Formula; System; Method; Zero-point correction to the transition-state energy (relative to the separated reactants) [eV]
bare Ru(0001); "reaction C3H8N* + H2O → NMe3 + OH* at a full inhibitor layer of trimethylamine (bound by NMe3 → C3H8N* + ½ H2; 3.2 per nm²), 1.57 nm² cell"; r2SCAN+rVV10; -0.03